DFT results

formula	space group	case	functional	remark	result	observed
YTaO4	Cmmm	on the lattice of ScTaO4	PBE	without LO-TO splitting	ω_max(Γ) 898 1/cm	unstrained YTaO4 (M fergusonite (monoclinic)): highest zone-centre phonon 825 cm⁻¹ (Raman-active modes only, Raman spectroscopy)
monoclinic Pd2Ni2AuIn5	Pm	(001) in-plane biaxial strain of -2%	PBEsol	-	maximum first-shell Ni–neighbour separation r_max 3.346 angstrom; εzz (z normal to the (001) plane) 2.671 %	-
tetragonal Cs2ScAgCl6	P4/mmm	P4/mmm-ordered, unlike-pair fraction 33%	PBEsol	-	V/N 28.2 Å^3/atom	-
tetragonal AgCuCl2	P-4m2	-	PBE+D3(BJ)	doubtful	unit cell dimension c 3.938 angstrom	-
TiPt2PdSi4	Pm	-3% biaxial strain in the (001) plane	r2SCAN	-	V/N 14.7 Å^3/atom	-
2H-CaGe2	-	-	PBEsol	-	length of lattice vector a 3.993 angstrom; unit cell dimension c 10.04 angstrom; density ρ 4.438 g/cm^3; mean NN distance 2.684 angstrom; smallest first-neighbour distance of germanium 2.542 angstrom; maximum first-shell Ge–neighbour separation r_max 2.542 angstrom	-
monoclinic FePt2Ni	P2/m	at the lattice parameters of FeCo2Ni	PBEsol	-	electronic density of states near the Fermi level (within about 0.2 eV) 0.996 states/eV per atom; Fermi-surface average of vF 3.733 10⁵ m/s; spin polarisation in the vicinity of the Fermi level -25.43 %; maximum atom-resolved spin moment 2.321 μ_B; direction-averaged Drude plasma frequency 7.675 eV; directionally averaged resistivity–mean free path product 5.077 10⁻¹⁶ Ω m²	-
orthorhombic Zn4SSeTe2	Amm2	-	PBEsol+U	-	computed Eg 0.85 eV	-
monoclinic PtPdGeSi	P21/m	-	PET-OMat-S (machine-learned potential)	-	lowest zone-center optical phonon frequency (negative if imaginary) 54.83 1/cm	-
monoclinic PdNi3Ge4	Pm	-	PET-OMat-S (machine-learned potential)	-	polycrystalline shear modulus in the Voigt-Reuss-Hill approximation 47.86 GPa; modulus of elasticity (Hill average) 127.8 GPa	-
hexagonal Mo3ReS8	P-6m2	-	r²SCAN+D3(BJ)	-	V/N 17.8 Å^3/atom	-
LuCrO3	R-3c	-	PBE	-	maximum atom-resolved spin moment 2.626 μ_B	LuCrO3 (orthorhombic perovskite, Pnma): ordered moment 2.5 μB (for Cr, neutron diffraction)
tetragonal Fe6CoNi5	P4/mmm	-	PBE	-	electronic density of states near the Fermi level (within about 0.4 eV) 0.804 states/eV per atom; spin polarisation in the vicinity of the Fermi level -39.26 %; maximum atom-resolved spin moment 2.656 μ_B	-
monoclinic SnGe2SiO8	C2/m	(001) in-plane biaxial strain of -0.5%	r2SCAN	-	V/N 9.5 Å^3/atom	-
rhombohedral Al4As3Sb	R3m	-	mBJ	-	conduction-band effective mass 0.37 m_e	-
h-BN	P63/mmc	+0.8% uniaxial strain along [1-100]	GFN1-xTB (tight binding)	doubtful	hole effective mass (harmonic mean over directions) 1.257 m_e	-